DFT results

* gaseous SiHFBrI, name: bromofluoroiodosilane: ωB97M-V//ωB97X-D3(BJ) contribution of silicon 3p atomic orbitals to the molecular orbital holding the excess electron in the relaxed anion 28 %, contribution of iodine 5p atomic orbitals to the molecular orbital holding the excess electron in the relaxed anion 24 %, contribution of silicon 3s atomic orbitals to the molecular orbital holding the excess electron in the relaxed anion 22 %, contribution of bromine 4p atomic orbitals to the molecular orbital holding the excess electron in the relaxed anion 16 %, RMS radius of the excess-electron orbital in the relaxed anion 2.4 Å
* amorphous In-Ga-Zn oxide (In:Ga:Zn = 1:3:2), Ga atom (neighbours O at 1.89, 1.98, 2.06 and 2.18 Å; H at 1.65 Å; nearest metal Zn at 2.81 Å; 1.65 Å from the defect) at interstitial H (charge -1; as H on metal; nearest metals Ga at 1.6 Å, Zn at 2.0 Å, Ga at 2.6 Å, Ga at 2.9 Å and Ga at 3.0 Å): DFT (r2SCAN) (remark: not checked against measurements; a learned potential made the glass; usually not the lowest form at this charge; without the cell's charged background, about 0.2 eV higher per unit of positive charge; with the core hole its sign may differ) initial-state Ga 1s core-level shift (CLS) from the mean Ga binding energy in the defect-free film 0.11 eV, initial-state Ga 1s core-level binding energy shift relative to the same atom in the defect-free structure -0.02 eV
* gas-phase reaction CH2CHCHCH2 → CH2CHCHCH + H: ωB97M(2)//PBE0-D3(BJ) (remark: not checked against measurements) reaction enthalpy at 298 K 470.4 kJ mol⁻¹
* Al in place of Zr paired with a vacancy of O at the 180° domain wall on (010) in polar orthorhombic (Pca21) ZrO2, with the tetragonal pattern kept and the polar layers in register, charge +1, defect at (0, 0, 0) and (-0.25, -0.25, 0.25) of the non-polar parent's cell, 3-fold O site, one defect per 54 Å² of wall, wall moving with oxygen staying in its cation tetrahedron: r²SCAN on r²SCAN+rVV10 geometries (remark: not checked against measurements) domain-wall motion barrier without the defect, for the same wall area 0.056 eV
* α-quartz SiO2 (P3221), vacancy of O, charge +1, spin 1/2, about C1 symmetry, nucleus: O with 2 Si at 1.61 to 1.62 Å, 1.62 Å from the atom with the most spin, the highest in isotropic coupling's size of 3 such: r²SCAN on HSE06 geometries (remark: this charge is never the stable one) ¹⁷O quadrupole coupling constant -5.16 MHz, N↑ − N↓ in the atom's Voronoi cell 0.060 electrons
* carbon-doped InP (F-43m) with a dopant concentration of 7.3×10²⁰ atoms/cm³ (3.7% of the phosphorus replaced), periodic array of neutral dopants, at the undoped r2SCAN+rVV10 lattice, no spin-orbit coupling: LAK on r²SCAN geometries (remark: not checked against measurements) Fermi-surface band velocity as a fraction of the undoped band's, corrected for folding by the dopant superlattice 0.97, band-unfolding weight on the Fermi surface 98 %, proportion of the band's wavefunction weight on C sites at E = EF 3.7 %, band weight on replaced host atom (undoped, at FS) 2.7 %
* C₂H₄(ads) → CH₂CH(ads) + H(ads) on the W(110) surface: rev-vdW-DF2 (remark: not checked against measurements) ΔE_rxn (species adsorbed separately) -0.65 eV
* monoclinic hafnium oxide, P_O, on the O site with 3 Hf neighbours at a mean 2.08 Å, net spin 1 μB at charge 0 and 0 μB at charge -1: DD-r²SCAN (remark: one charge is never the lowest (negative U); such barriers missed their lab check, and real ones can be far lower) classical barrier to electron trapping by the defect in charge state 0, from configuration-coordinate curves 0.86 eV, Eb (Marcus), electron capture, q = 0 0.88 eV